At the DD-r²SCAN + one-dimensional multiphonon theory with HSE06 coupling level, Mg(Hf) in monoclinic hafnium(IV) oxide [P21/c, #14] (net spin moment: 2 μB for charge +2, 1 μB for charge +1) (remark: the same atoms are lower as another defect; the host also self-traps holes; from an extrapolated curve; such values missed their lab check badly, and real capture can be far faster) shows a direct NMP hole capture cross section, 300 K, charge state +1 of 1.7e-17 cm².